crystal  functional  result
P in a void of the film (site 3, with 2 Ti, 3 Ge and 2 Si as neighbours) at a contact of amorphous Ti0.50(Si,Ge)0.50 on Si0.5Ge0.5, sample 21  PET-MAD (a learned potential, unrelaxed)  segregation energy from the bulk 2.31 eV
oxidative addition of the H3Si–SiH2CH3 bond to SiH2  OrbMol (a learned potential, on PBE0 structures)  insertion barrier 0.58 kJ/mol; reaction energy -220.82 kJ/mol; singlet-triplet gap of the attacker 95.86 kJ/mol
(10-13) ruthenium grain boundary with the atom at its small-volume site removed  LDA (SIESTA, on a learned potential's structure, single-ζ)  specific resistance 0.5545 fΩ m²
substitutional B on Ge site 7 (7 Ti and 1 Ge neighbors) in the film of the amorphous Ti0.50Ge0.50/Ge contact (sample 1)  PET-MAD (a learned potential, unrelaxed)  segregation energy from the bulk 0.0823 eV
Σ5 (100) twist grain boundary in Cu with a vacancy at the loose site  r2SCAN (our DFT code, on a learned potential's structure)  specific resistance 0.1864 fΩ m²
Ga for Si in plane 3 (site 1, with 2 Ge and 2 Si as neighbours) at a contact of amorphous Ti0.50(Si,Ge)0.50 on Si0.5Ge0.5, wide sample 1  HSE06 + spin-orbit coupling  segregation energy from the bulk -0.311 eV; shift of the electron barrier 0.281 eV
a Σ19(116) grain boundary in Mo with O in hole 2  r2SCAN  segregation energy per defect -2.37 eV; boundary energy 0.906 J/m²; excess volume 0.385 Å; specific resistance 0.9264 fΩ m²
C hopping along Si³⁺-O-Ge(for Si⁴⁺) at a Si(110)/SiO2 interface, model C (across 13: Si-O-Si 136°) at -4.0% strain  PET-MAD (a learned potential)  formation energy relative to the atom in crystalline Si 1.66 eV; energy change in the hop 1.40 eV
substitutional As on Si site 1 (1 Ge and 3 Si neighbours) in plane 5 of the a-Ti0.50(Si,Ge)0.50/Si0.5Ge0.5 contact (wide sample 2)  r2SCAN (VASP, relaxed)  segregation energy from the bulk -0.52 eV; shift of the electron barrier -0.434 eV; volume added by the dopant 2.65 Å³
O on Au(111) exposed to 300 L O2 at 600 K  PET-MAD (a learned potential)  adsorption energy of the last O atoms -0.804 eV; mean O adsorption energy -0.861 eV
O/Pd(111) system at an applied strain of -1.3%  BEEF-vdW (Quantum ESPRESSO, free layers: 2, k points: 12, layers: 4)  O adsorption energy at 1/4 ML -1.12 eV; O adsorption energy from 1/4 to 1/2 ML -0.347 eV; O adsorption energy from 1/2 to 1 ML 0.902 eV; upright O vibration at 1/4 ML 446 cm⁻¹
O/Sc(0001) system at an applied strain of +1.4%  the mean of r2SCAN and BEEF-vdW  O adsorption energy at 1/4 ML -6.56 eV; O adsorption energy from 1/4 to 1/2 ML -6.49 eV; O adsorption energy from 1/2 to 1 ML -6.42 eV; change in work function at 1/4 ML 0.05 eV; energy of swapping the top two layers under oxygen 0.00 eV/atom
sample 1 of the junction between amorphous Ti0.50Si0.50 and the underlying Si with one Sn atom in an interstice of the film (site 1, coordination shell of 1 Ti and 8 Si)  a tunnelling model on HSE06 + spin-orbit coupling  log10 of the contact resistivity in Ω cm² -9.25
Ca hopping along Si⁴⁺-S(for O)-Si⁴⁺ in amorphous SiO2, model A (across 22: Si-O-Si 136°) with charge +2  HSE06 (VASP, on a learned potential's structure)  formation energy relative to the atom in crystalline Si and a host with the same charge -13.2 eV; energy change in the hop 0.185 eV
a Σ27(115) grain boundary in Ir with P in hole 2 and H in hole 3  PET-MAD (a learned potential)  segregation energy per defect -1.28 eV; boundary energy 0.415 J/m²; excess volume 0.636 Å
Sb migration in the +1 charge state along Si³⁺–O–Si³⁺ at the Si(110)/SiO2 interface (model E, across site 21, Si–O–Si angle 139°)  PET-MAD (a learned potential)  formation energy relative to the atom in crystalline Si and a host with the same charge 3.26 eV; energy change in the hop -0.653 eV
O/Re(0001) system at an applied strain of -2%  PET-MAD (a learned potential)  O adsorption energy at 1/4 ML -4.69 eV; O adsorption energy from 1/4 to 1/2 ML -4.59 eV; O adsorption energy from 1/2 to 1 ML -3.77 eV; upright O vibration at 1/4 ML 543 cm⁻¹
a Σ5(210) grain boundary in Rh with B in hole 3 and B for its tight atom  PET-MAD (a learned potential)  segregation energy per defect -0.665 eV; excess volume 1.01 Å
sample 2 of silicon contacted by amorphous Ni0.50Si0.50 with the Si atom at site 4 of plane 1 (adjacent to 3 Ni and 3 Si) replaced by P  r2SCAN (VASP, relaxed)  segregation energy from the bulk -0.636 eV; shift of the electron barrier -0.199 eV; volume added by the dopant -0.973 Å³
sample 14 of silicon contacted by amorphous Ti0.50Si0.50 with the Si atom at site 1 of plane 1 (adjacent to 2 Ti and 4 Si) replaced by Sb  PET-MAD (a learned potential, unrelaxed)  segregation energy from the bulk 0.988 eV
B for Si in plane 3 (site 1, with 4 Si as neighbours) at a contact of amorphous Ti0.50Si0.50 on Si, sample 23  HSE06 + spin-orbit coupling  segregation energy from the bulk -0.786 eV; shift of the electron barrier 0.500 eV
Se for Si in the film (site 10, with 7 Ni and 2 Si as neighbours) at a contact of amorphous Ni0.50Si0.50 on Si, sample 3  r2SCAN (VASP, relaxed)  segregation energy from the bulk -0.198 eV; shift of the electron barrier -0.0849 eV; volume added by the dopant 8.22 Å³
Se for Si in the film (site 5, with 7 Ti and 1 Ge as neighbours) at a contact of amorphous Ti0.50(Si,Ge)0.50 on Si0.5Ge0.5, sample 21  HSE06 + spin-orbit coupling  segregation energy from the bulk -2.67 eV; shift of the electron barrier 0.102 eV
B hop via Si2+–O–Si4+ (Si(001)/SiO2 interface, model A, crossing 27, θ(Si–O–Si) = 161°, q = +1)  r2SCAN (CP2K, on a learned potential's structure)  formation energy relative to the atom in crystalline Si and a host with the same charge 1.85 eV; migration barrier 1.66 eV